Simulation summary

## InTeBr in #14
r2SCAN+rVV10 results
density-of-states mass of the electrons: 1.35 mₑ
electron mass in the lightest direction: 0.45 mₑ
electron mass in the heaviest direction: 2.16 mₑ
electrons' distance to the next band at their edge: 0.07 eV
density-of-states mass of the holes: 1.02 mₑ
hole mass in the lightest direction: 0.36 mₑ

## Lu<sub>2</sub>SrPo<sub>4</sub> in #10
r2SCAN+rVV10 results
density-of-states mass of the electrons: 0.56 mₑ
electron mass in the lightest direction: 0.23 mₑ
electron mass in the heaviest direction: 2.92 mₑ
electrons' distance to the next band at their edge: 1.24 eV
density-of-states mass of the holes: 0.45 mₑ
hole mass in the lightest direction: 0.21 mₑ

## ScGaO3 in C2/m
r2SCAN meta-GGA results
density-of-states mass of the electrons: 0.48 mₑ
electron mass in the lightest direction: 0.42 mₑ
electron mass in the heaviest direction: 0.62 mₑ
electrons' distance to the next band at their edge: 0.55 eV
density-of-states mass of the holes: 5.60 mₑ
hole mass in the lightest direction: 1.42 mₑ

## Rb2HfBr6 in P63mc
r2SCAN+rVV10 results
density-of-states mass of the electrons: 3.49 mₑ
electron mass in the lightest direction: 2.31 mₑ
electron mass in the heaviest direction: 5.96 mₑ
electrons' distance to the next band at their edge: 0.11 eV
density-of-states mass of the holes: 3.25 mₑ
hole mass in the lightest direction: 1.95 mₑ